## TiOsIrGa (F-43m, no. 216)
r2SCAN results
formation enthalpy: -0.73 eV/atom

## AgAuS (Fddd, no. 70)
HSE06 results
calculated direct gap Eg^dir: 1.65 eV